DFT results

[r2SCAN] HfZrO4 (Pmmn), (010) surface, 5.4 Å film: electron affinity (EA) = 1.9 eV